SrSn2Br6·5H2O (C2/c, monoclinic) | r2SCAN+rVV10 | Sn 5s PDOS per atom integrated over occupied states: 1.9 | occupied Sn 5s band centre relative to the VBM: -4.57 eV | Sn 5p PDOS per atom integrated over occupied states: 1.2 | occupied Sn 5p band centre relative to the VBM: -2.58 eV | O 2p PDOS per atom integrated over occupied states: 5.0 | occupied O 2p band centre relative to the VBM: -4.92 eV
W6PCl17 (C2) | r2SCAN+U+rVV10 | W 5d PDOS per atom integrated over occupied states: 4.5 | occupied W 5d band centre relative to the VBM: -3.47 eV | P 3p PDOS per atom integrated over occupied states: 3.7 | occupied P 3p band centre relative to the VBM: -4.00 eV | Cl 3p PDOS per atom integrated over occupied states: 5.3 | occupied Cl 3p band centre relative to the VBM: -3.29 eV
Rb2Ce2CdSe6 (C2/m) | r2SCAN+rVV10 | Rb 4p PDOS per atom integrated over occupied states: 6.0 | occupied Rb 4p band centre relative to the VBM: -10.23 eV | Ce 5d PDOS per atom integrated over occupied states: 2.1 | Ce 4f PDOS per atom integrated over occupied states: 1.0 | occupied Ce 4f band centre relative to the VBM: -0.52 eV | Cd 4d PDOS per atom integrated over occupied states: 10
vanadium(III) sulfide (P21/c, monoclinic) | r2SCAN | V 3d PDOS per atom integrated over occupied states: 3.7 | occupied V 3d band centre relative to EF: -2.17 eV | S 3p PDOS per atom integrated over occupied states: 4.6 | occupied S 3p band centre relative to EF: -3.63 eV
SrCuGaF6 (C2) | r2SCAN | F 2p PDOS per atom integrated over occupied states: 5.7 | occupied F 2p band centre relative to the VBM: -6.53 eV
Sr3Sn4Bi (I4/mcm, tetragonal) | r2SCAN | Sn 5s PDOS per atom integrated over occupied states: 1.6 | occupied Sn 5s band centre relative to EF: -6.89 eV | Sn 5p PDOS per atom integrated over occupied states: 3.0 | Bi 6s PDOS per atom integrated over occupied states: 1.8 | occupied Bi 6s band centre relative to EF: -10.02 eV | Bi 6p PDOS per atom integrated over occupied states: 4.5
SrCaGa3 (Cmcm) | r2SCAN | Ga 4s PDOS per atom integrated over occupied states: 1.2 | occupied Ga 4s band centre relative to EF: -6.25 eV | Ga 4p PDOS per atom integrated over occupied states: 2.7 | occupied Ga 4p band centre relative to EF: -1.92 eV
EuSbBS4 (Pnma, orthorhombic) | r2SCAN | Eu 5d PDOS per atom integrated over occupied states: 1.2 | Eu 4f PDOS per atom integrated over occupied states: 6.9 | occupied Eu 4f band centre relative to the VBM: -0.08 eV | Sb 5s PDOS per atom integrated over occupied states: 1.8 | occupied Sb 5s band centre relative to the VBM: -9.67 eV | Sb 5p PDOS per atom integrated over occupied states: 2.4
Zr5Ru4Zn (P4/mmm) | r2SCAN | Zr 4d PDOS per atom integrated over occupied states: 3.0 | occupied Zr 4d band centre relative to EF: -2.70 eV | Ru 4d PDOS per atom integrated over occupied states: 7.4 | occupied Ru 4d band centre relative to EF: -2.79 eV | Zn 3d PDOS per atom integrated over occupied states: 9.9 | occupied Zn 3d band centre relative to EF: -7.43 eV
RbDy(SeO4)2 (P-3) | r2SCAN | Rb 4p PDOS per atom integrated over occupied states: 6.0 | occupied Rb 4p band centre relative to the VBM: -7.78 eV | Dy 5d PDOS per atom integrated over occupied states: 1.2 | occupied Dy 5d band centre relative to the VBM: -3.13 eV | Se 4p PDOS per atom integrated over occupied states: 1.4 | occupied Se 4p band centre relative to the VBM: -5.04 eV
InGaThBr6 (P-31c, trigonal) | r2SCAN+rVV10 | Th 6d PDOS per atom integrated over occupied states: 2.1 | Th 5f PDOS per atom integrated over occupied states: 0.6 | occupied Th 5f band centre relative to the VBM: -2.13 eV | Br 4p PDOS per atom integrated over occupied states: 5.3 | occupied Br 4p band centre relative to the VBM: -2.61 eV
BaTbMn2O6 (Cmmm, orthorhombic) | r2SCAN+U | Ba 5p PDOS per atom integrated over occupied states: 5.9 | occupied Ba 5p band centre relative to EF: -11.27 eV | Tb 5d PDOS per atom integrated over occupied states: 1.1 | occupied Tb 5d band centre relative to EF: -3.91 eV | Mn 3d PDOS per atom integrated over occupied states: 4.9 | occupied Mn 3d band centre relative to EF: -4.47 eV
Ra2GdCu2CoO7 (Pmmm, orthorhombic) | r2SCAN+U | Gd 5d PDOS per atom integrated over occupied states: 1.2 | occupied Gd 5d band centre relative to the VBM: -3.39 eV | Gd 4f PDOS per atom integrated over occupied states: 7.1 | occupied Gd 4f band centre relative to the VBM: -3.02 eV | Cu 3d PDOS per atom integrated over occupied states: 9.2 | occupied Cu 3d band centre relative to the VBM: -4.05 eV
C14H13N4O6V (P-1) | r2SCAN+rVV10 | N 2p PDOS per atom integrated over occupied states: 2.9 | occupied N 2p band centre relative to the VBM: -5.85 eV | H 1s PDOS per atom integrated over occupied states: 0.7 | occupied H 1s band centre relative to the VBM: -6.00 eV
CsBa2PuO5 (Immm, orthorhombic) | r2SCAN+U | Cs 5p PDOS per atom integrated over occupied states: 5.9 | occupied Cs 5p band centre relative to the VBM: -7.83 eV | Ba 5p PDOS per atom integrated over occupied states: 5.9 | occupied Ba 5p band centre relative to the VBM: -11.15 eV | Pu 6d PDOS per atom integrated over occupied states: 1.7 | occupied Pu 6d band centre relative to the VBM: -2.81 eV
C16H20O3S (Cc, monoclinic) | r2SCAN+rVV10 | C 2p PDOS per atom integrated over occupied states: 2.9 | occupied C 2p band centre relative to the VBM: -4.79 eV | H 1s PDOS per atom integrated over occupied states: 0.7 | occupied H 1s band centre relative to the VBM: -5.34 eV | O 2p PDOS per atom integrated over occupied states: 4.7 | occupied O 2p band centre relative to the VBM: -4.10 eV
TaNbP (Pnma, orthorhombic) | r2SCAN | Ta 5d PDOS per atom integrated over occupied states: 4.2 | occupied Ta 5d band centre relative to EF: -3.22 eV | Nb 4d PDOS per atom integrated over occupied states: 4.4 | occupied Nb 4d band centre relative to EF: -2.96 eV | P 3p PDOS per atom integrated over occupied states: 3.5 | occupied P 3p band centre relative to EF: -5.47 eV
orthorhombic BaCl2 (Pnma) | r2SCAN+rVV10 | Ba 5p PDOS per atom integrated over occupied states: 6.0 | occupied Ba 5p band centre relative to the VBM: -10.35 eV | Cl 3p PDOS per atom integrated over occupied states: 5.8 | occupied Cl 3p band centre relative to the VBM: -1.02 eV
Y6RhIr5 (Cmmm, orthorhombic) | r2SCAN | Y 4d PDOS per atom integrated over occupied states: 2.1 | occupied Y 4d band centre relative to EF: -2.82 eV | Rh 4d PDOS per atom integrated over occupied states: 8.4 | occupied Rh 4d band centre relative to EF: -2.36 eV | Ir 5d PDOS per atom integrated over occupied states: 8.1 | occupied Ir 5d band centre relative to EF: -2.58 eV
Gd6CoCl10 (P-1) | r2SCAN+rVV10 | Cl 3p PDOS per atom integrated over occupied states: 5.4 | occupied Cl 3p band centre relative to the VBM: -5.84 eV
C20H20AsF6O4S12 (P-1, triclinic) | r2SCAN+rVV10 | As 4p PDOS per atom integrated over occupied states: 0.9 | occupied As 4p band centre relative to EF: -8.99 eV | O 2p PDOS per atom integrated over occupied states: 4.2 | occupied O 2p band centre relative to EF: -5.31 eV | S 3p PDOS per atom integrated over occupied states: 3.8 | occupied S 3p band centre relative to EF: -4.57 eV
Tl4CaCd3F12 (Im-3m) | r2SCAN | Tl 6s PDOS per atom integrated over occupied states: 1.9 | occupied Tl 6s band centre relative to the VBM: -2.19 eV | Tl 6p PDOS per atom integrated over occupied states: 0.4 | occupied Tl 6p band centre relative to the VBM: -2.46 eV | Cd 4d PDOS per atom integrated over occupied states: 9.9 | occupied Cd 4d band centre relative to the VBM: -5.13 eV
Mg2Ag3Al (Cmcm, orthorhombic) | r2SCAN | Ag 4d PDOS per atom integrated over occupied states: 9.8 | occupied Ag 4d band centre relative to EF: -5.34 eV | Al 3p PDOS per atom integrated over occupied states: 3.2 | occupied Al 3p band centre relative to EF: -2.97 eV
LiFeSi2O6 (C2/c, monoclinic) | r2SCAN+U | Fe 3d PDOS per atom integrated over occupied states: 5.6 | occupied Fe 3d band centre relative to the VBM: -5.56 eV | Si 3p PDOS per atom integrated over occupied states: 0.9 | occupied Si 3p band centre relative to the VBM: -4.66 eV | O 2p PDOS per atom integrated over occupied states: 5.2 | occupied O 2p band centre relative to the VBM: -2.84 eV